* O/Al(110) at a coverage of 2.2 atoms/nm², recoil ejection of Al from the surface, θ = 0° kick along the outward normal to Al, 8.335 eV, anchored by 6 Al-Al and 2 Al-O bonds, 1.29 Å below the highest atom, 0.90 nm² cell, 0 K, single trajectory: r2SCAN molecular dynamics force pulling the Al back (at 71.41 fs) 0.72 eV/Å, force pulling the Al back (at 83.03 fs) 1.13 eV/Å, force pulling the Al back (at 99.32 fs) 1.65 eV/Å, force pulling the Al back (at 119.92 fs) 0.52 eV/Å, force pulling the Al back (at 149.8 fs) 0.47 eV/Å